r²SCAN+rVV10//rev-vdW-DF2 predicts that AlH(CH3)2F(a) → AlH(CH3)F(a) + CH3(a) at the Al-terminated Al3Ti(110) surface (remark: this method puts whole depositions too far uphill) has a reaction energy (each species adsorbed separately) of -0.08 eV.
RPBE gives Bi segregated to the coincidence interface between Cu(111) and Ru(0001) (area per solute 0.72 nm², surface cell ratio 13:12, relative rotation 16.1°, residual Ru strain -2.7% / -2.7%) (remark: the same calculation in r2SCAN missed its lab check; an idealized interface, with no sites tried inside the Ru; the conductor would break within itself first) a Rice-Wang change in the work of separation per solute atom (negative if embrittling) (solute on the Cu fracture surface) of -1.77 eV.
r²SCAN ΔSCF on r²SCAN+rVV10 geometries predicts that a C atom (in C12H29HfO4; bonded to H, O and 2 C; C-O 1.43 Å, C-C 1.52 Å; one of 3 alike) of reacted Hf(OiPr)4 (turned into C12H29HfO4 (with H from the slab, on O)) on α-cristobalite SiO2(101) surface with 4.9 single silanol groups per nm² (surface coverage 0.61 nm⁻²) (remark: its lab check passed, but had no case like this; other products may be lower) has a core-level C 1s binding energy (from the vacuum level of the adsorbate-free surface, calibrated to one measured line) of 291.40 eV.
RPBE//rev-vdW-DF2 gives the reaction Rh(Cp)* + H* → Rh* + CpH* on Rh(111) (remark: this method puts whole depositions too far uphill) a reaction energy (each species adsorbed separately) of 1.22 eV.